Calculated properties

formula & symmetry & case & method & shortest W–W distance [angstrom] & shortest W–Ir distance [angstrom] & shortest Ir–Ir distance [angstrom] \\
\hline
Ir & Fm-3m & randomly placed W atoms on Ir sites, 2.9 per 100 lattice sites & DFT-PBEsol & 2.82 & 2.64 & 2.67 \\